Computed values

crystal & space group & system & method & remark & result \\
\hline
silicon & Fd-3m, cubic & ordered alloy formed by replacing 1 out of every 32 Si atoms with As, charge-neutral Si31As cell with I-43m symmetry, under [111] uniaxial tensile stress, remaining stresses zero & r²SCAN & run without spin, though a magnetic state lies lower at the highest stress & distance between the Si-As neighbours that the load stretches most (at 0% tensile strain) 2.426 Å; distance between the Si-As neighbours that the load stretches most (at 1% tensile strain) 2.442 Å; distance between the Si-As neighbours that the load stretches most (at 2.5% tensile strain) 2.471 Å; distance between the Si-As neighbours that the load stretches most (at 5% tensile strain) 2.530 Å; distance between the Si-As neighbours that the load stretches most (at 7.5% tensile strain) 2.603 Å; distance between the Si-As neighbours that the load stretches most (at 10% tensile strain) 2.695 Å \\
homogeneous gas reaction Ga(C2H5)3 + OH → Ga(C2H4)(C2H5)2 + H2O (abstraction route) & - & - & ωB97M-V//ωB97X-D3(BJ) & this method missed its lab check on activation energies & activation enthalpy at 298 K (from separated reactants, doublet path) -117.4 kJ/mol \\
scission of surface-bound WO(C2H4)Cl3 into surface-bound WOCl3 and C2H4 on W(110) & - & - & harmonic transition-state theory on rev-vdW-DF2 & this method missed its lab check on barriers; a bond is so stretched that an adsorbate may be little more than its pieces; the barrier may be far too high, as the path may not begin at the reactant's lowest pose; only an estimate, as no saddle converged & log10 of the forward rate constant in s⁻¹ (200 °C) 1.3; log10 of the forward rate constant in s⁻¹ (300 °C) 3.8; log10 of the forward rate constant in s⁻¹ (400 °C) 5.6 \\
the Σ33 (225)[1-10] symmetric tilt grain boundary in rock-salt TiN & - & - & PBEsol + Landauer transport & the same calculation in r2SCAN missed its lab check on pure metals' clean boundaries & specific resistance 1.82 fΩ m²; mean electron reflection probability 69.6 %; Landauer conductance per area 0.3819 ×10¹⁵ S/m² \\
Hf4NiP & P4/mcc & r2SCAN structure & r²SCAN + Boltzmann transport with a constant mean free path & this method missed its lab check; a component's sign depends on the scattering that is assumed; the bands' parts of the mean Hall coefficient nearly cancel, so unequal scattering could change even its sign & ordinary weak-field Hall coefficient at 295 K (negative if electron-like) (field along a) -0.287 ×10⁻¹⁰ m³/C; ordinary weak-field Hall coefficient at 295 K (negative if electron-like) (field along c) -4.72 ×10⁻¹⁰ m³/C; ordinary weak-field Hall coefficient at 295 K (negative if electron-like) (averaged over directions) -1.76 ×10⁻¹⁰ m³/C \\
Zr3AlN & Cmcm & r2SCAN structure, axes a < c < b & r²SCAN + Boltzmann transport with a constant mean free path & not checked against measurements & transverse orbital magnetoresistance Δρ/ρ (averaged over three axes, with field times mean free path at 100 T nm) 1.8 %; transverse orbital magnetoresistance Δρ/ρ (averaged over three axes, with field times mean free path at 1000 T nm) 52 %; longitudinal orbital magnetoresistance Δρ/ρ (averaged over three axes, with field times mean free path at 100 T nm) 0.67 %; longitudinal orbital magnetoresistance Δρ/ρ (averaged over three axes, with field times mean free path at 1000 T nm) 15 % \\
R-stacked bilayer of trigonal prismatic MoS2 with the top-layer anions directly above the bottom-layer metal atoms & - & with -4% biaxial strain applied, stacking notation starts at the bottom, capitals mark anions & rev-vdW-DF2 & not checked against measurements; sensitive to the choice of valence shells & interlayer spacing between the facing atomic planes 3.091 Å \\
reaction 2 Ru(dmbd)(CO)3(g) + 3 SiH4(g) → Ru2Si3(s) + 6 C2H2(g) + 6 CO(g) + 10 H2(g) & - & dmbd: 2,3-dimethylbutadiene & RPBE//rev-vdW-DF2 & this method missed its lab check, putting depositions too far uphill & electronic reaction energy 16.16 eV; reaction free energy with each gas at 1 bar (200 °C) 3.15 eV; reaction free energy with each gas at 1 bar (300 °C) 0.83 eV; reaction free energy with each gas at 1 bar (400 °C) -1.51 eV \\
the Ir vacancy on fcc Ir(111) & - & ideal cut & RPBE & not checked against measurements & formation energy (against the bulk) 1.45 eV \\
CCHOH(ads) → CCHO(ads) + H(ads) on the Ru(0001) surface & - & - & rev-vdW-DF2 & - & O-H distance in the transition state (breaking bond) 1.46 Å; magnitude of the transition state's imaginary frequency (rigid slab) 1158 cm-1; net Bader charge on the adsorbate in the transition state -0.55 e; zero-point correction to the forward barrier -0.21 eV \\
BPSG oxide with atomic ratios B/Si = 3/14 and P/Si = 2/14 (simulation cell Si28B6P4O75) & - & reaction P-O + H2 → P-H + H-O of one molecule with one P-O bond, for cleavage of one 1.57 Å bond chosen for its low final-state energy, with attack on P bound to 4 O and the leaving O bridging 1 P and 1 Si at 163° & r²SCAN+rVV10 & barely checked against measurements; the glass is a bond-switching model; probably about 0.2 eV too low, to judge by coupled cluster on molecules; the highest of 2 saddles; the H passes by way of another atom; a higher saddle may lie on the way & transition-state energy (relative to the free gas and the empty glass) 2.16 eV; activation barrier (from the molecule's lowest state beside the bond) 2.26 eV \\
amorphous InGaZnO4 of low density (5.24 g/cm³) & - & O atom (bonded to 3 In and 1 Ga at 1.91 to 2.51 Å), defect-free, quenched sample 2 & LAK on r²SCAN geometries & such values missed their lab check; a learned potential made the glass & quadrupole coupling C_Q of ¹⁷O 3.22 MHz \\
bare Mo(110) & - & Cl atom (in Cl2Mo; bonded to Mo, and to 2 Mo of the surface) of the adsorbed product of the step MoCl3* → MoCl2* + Cl* (earlier: MoCl5 dissociates at its bond to Cl, then the fragment gives Cl to the face), coverage 0.89 per nm² & r²SCAN+rVV10 & the product may have lower forms & bond length Cl-Mo 2.45 Å; shortest bond length Cl-Mo (to the surface) 2.57 Å; longest bond length Cl-Mo (to the surface) 2.69 Å; height above the adsorbate-free surface's top heavy atom 2.3 Å \\
Co substituting for Si at the coincidence interface of B20 CoSi(001) with bcc Ta(110) & - & interfacial area of 1.15 nm² per antisite, 6:15 surface-cell matching, rotated 1°, strains of 2.7% and -3.2% applied to Ta & r²SCAN & not checked against measurements; an idealized interface, with no sites tried inside the Ta; a lower structure may exist; the host has moments that may be an artifact; the interface was relaxed in a higher electronic state; the conductor would break within itself first & free-surface segregation energy from a substitutional site in bulk CoSi (negative if bound) (antisite atom on the Ta fracture surface) 0.63 eV \\
Ti-doped polar orthorhombic Hf0.5Zr0.5O2 (Pca2₁) with Ti on 6.25% of cation sites & - & (111) thin film, -1% epitaxial strain, one Hf15Zr15Ti2O64 SQS supercell, lowest unconstrained path found for ferroelectric switching of 32 f.u. & DFT-LDA & not checked against measurements & switching barrier 37.6 meV per formula unit \\
molybdenum phosphide & P-6m2, hexagonal & freestanding 1.11-nm-thick (0001)-oriented thin film, 7 atomic layers thick, Mo-terminated top and bottom, top side covered with 5.5 ordered F adatoms per nm², current in the [11-20] direction at 300 K, site-projected within atomic spheres & r²SCAN & magnetic here, unlike the bulk, perhaps spuriously; functionals differ widely on its moments & share of the ballistic conductance (layer 6 from the top, P) 0.8 %; share of the ballistic conductance (layer 7 from the top, Mo) 22.6 % \\
CuAl2 & I4/mcm & Zn on Al's site & r²SCAN + defect scattering theory & not checked against measurements & residual resistivity in the dilute limit (averaged over directions) 0.798 μΩ cm per at.%; residual resistivity in the dilute limit (along a) 0.833 μΩ cm per at.%; residual resistivity in the dilute limit (along c) 0.727 μΩ cm per at.% \\
amorphous phase of In-Ga-Zn-O with 1:3:6 cation stoichiometry & - & O atom (bonded to 1 Ga and 3 Zn; 3.05 Å from the defect) at an O vacancy holding one H (charge +1; as H on metal; the missing O was bonded to 1 In and 2 Zn; nearest metals Zn at 1.9 Å, In at 2.1 Å, Zn at 2.4 Å, Zn at 3.0 Å and Zn at 3.0 Å) & r²SCAN & such values missed their lab check; a learned potential made the glass & quadrupole coupling C_Q of ¹⁷O -0.59 MHz; field-gradient asymmetry η 0.65 \\
ordered Hf0.5Zr0.5O2 & Pc, monoclinic & Al substituting for Hf complexed with a vacancy on the O sublattice, atomically ordered alloy, global-minimum geometry for each charge state q & HSE & its two charges lie on unlike sites or axes; not checked against measurements & transition level above valence band (+1/0) 4.14 eV; pressure coefficient of the transition level's height above the valence band (+1/0) -43 meV/GPa; pressure coefficient of the transition level's depth below the conduction band (+1/0) 54 meV/GPa \\
amorphous SiO2 with 4.1×10¹⁴ OH/cm² & - & reaction O-H* + Hf(MeCp)2Me(OMe) → O-Hf(MeCp)2(OMe)* + CH4 (Hf(MeCp)2Me(OMe) = methoxo(methyl)bis(methylcyclopentadienyl)hafnium) at a full inhibitor layer of bis(dimethylamino)dimethylsilane (bound by SiMe2(NMe2)2 + H* → SiC4H12N* + C2H7N; 2.1 per nm²), less one molecule per cell,, 1.45 nm² supercell, gas pressure 10 Pa & transition-state theory on optB88-vdW//r²SCAN+rVV10 & not checked against measurements; one patch of a glass that a learned potential made; the reference layer relaxed to a lower form; the slab has a lower form; with estimated vibrations & log10 of the net rate per site in s⁻¹, ignoring competing reactions (150 °C) -2.7; log10 of the net rate per site in s⁻¹, ignoring competing reactions (250 °C) -2.9; log10 of the net rate per site in s⁻¹, ignoring competing reactions (350 °C) -3.0 \\
gas-phase dissociative electron attachment e⁻ + MgH(OEt) → MgH + OEt⁻ & - & - & ωB97M-V//ωB97X-D3(BJ) & not checked against measurements & thermochemical threshold energy at 0 K 2.59 eV \\
amorphous phase of In-Ga-Zn-O with 5:1:6 cation stoichiometry & - & O atom (neighbours Zn at 1.94 Å (which has 5 O), In at 2.04 Å (6 O), In at 2.18 Å (4 O); 3.98 Å from the defect) at an O vacancy (charge 0; the missing O was bonded to 2 In, 1 Ga and 1 Zn; nearest metals Ga at 1.6 Å, In at 1.8 Å, Zn at 2.3 Å, In at 2.7 Å and In at 3.5 Å) & r²SCAN ΔSCF & not checked against measurements; a learned potential made the glass & core-level O 1s binding-energy shift (relative to its element's mean in the defect-free film) -0.35 eV \\
gas-phase dissociative electron attachment e⁻ + PhSH → C6H5S (SMILES [S]c1ccccc1) + H⁻ & - & parent molecule: benzenethiol & B2GP-PLYP-D3(BJ)//ωB97X-D3(BJ) & not checked against measurements & thermochemical threshold energy at 0 K 2.86 eV \\
4H-silicon carbide & - & native C interstitial, total magnetic moment 1 μB for q = +1 and 2 μB for q = 0 & HISS & the spin is unsure; such barriers missed their lab check, and real ones can be far lower & Marcus capture barrier (electron capture at charge +1) 0.99 eV; classical capture barrier from the configuration-coordinate curves (hole capture at charge 0) 0.96 eV; Marcus capture barrier (hole capture at charge 0) 0.73 eV \\